First-principles data

dissociation of adsorbed HCl into Cl* and H* on Ru(0001) at a Cl precoverage of 7.9 nm⁻², supercell area of 1.02 nm² by RPBE//rev-vdW-DF2 (remark: not checked against measurements) => surface reaction energy ΔE, each adsorbate in its own cell 0.37 eV